Simulation summary

Within LDA on r²SCAN+rVV10 geometries, a free-standing (010) slab of polar orthorhombic (Pca21) HfO2 with 6 cation layers (polar axis c, with 1 × (O replaced by 2 F) on each face per 26 Å² cell) (remark: not checked against measurements; the bare film is only metastable) is found to have a reaction energy relative to the bare film per O replaced by 2 F, consuming HF and releasing H2O (negative if favorable) of -2.664 eV.

Within r²SCAN+rVV10, a slab model of the orthorhombic Pbcn ZrO2 (111) surface (free-standing, 5 cation layers) (indexed on a 5.0 × 5.6 × 5.2 Å cell, with 2 × (O replaced by 2 F) on each face per 48 Å² cell) (remark: not checked against measurements; the Pbcn crystal isn't quite a minimum; the bare film is only metastable) is found to have a reaction energy relative to the bare film per O replaced by 2 F, consuming HF and releasing H2O (negative if favorable) of -2.547 eV and an ionization energy shift with respect to the bare film (referenced to the bulk band edge, average of both faces) of 1.45 eV.

a free-standing (101) slab of polar orthorhombic (Pca21) Hf0.5Zr0.5O2 with 8 cation layers (polar axis c, Hf and Zr in alternate planes, with 3 × (O added as a peroxide) on each face per 37 Å² cell) was studied in PBEsol on r²SCAN+rVV10 geometries (remark: not checked against measurements; includes the effect of the field from its faces' net charge; the bare film is only metastable), where its energy of the peroxide-bearing film minus that of the bare film and the O2 consumed, per added O equals 0.168 eV.

an isolated AlN(0001) slab of 7 cation planes built from the P6_3mc wurtzite phase (2×2 cell, with 3 × (OH⁻ added on the positive face and H⁺ added on the negative face) per 33 Å² cell) was studied in r²SCAN on r²SCAN+rVV10 geometries (remark: not checked against measurements; the bare film is only metastable), where its total-energy change per pair of compensating surface charges, relative to the bare film, with H2O consumed (negative if favored) equals -5.583 eV.

Within LDA on r²SCAN+rVV10 geometries, an isolated ZnO(0001) slab of 6 cation planes built from the P6_3mc wurtzite phase (2×2 cell, with 4 × (F⁻ added on the positive face and H⁺ added on the negative face) per 36 Å² cell) (remark: not checked against measurements; the relaxation didn't fully converge; unsure, as the film's gap is nearly or fully closed in r2SCAN+rVV10; without spin, though a triplet is lower in r2SCAN+rVV10; includes the effect of the field from its faces' net charge; the bare film is only metastable) is found to have a total-energy change per pair of compensating surface charges, relative to the bare film, with HF consumed (negative if favored) of -0.859 eV.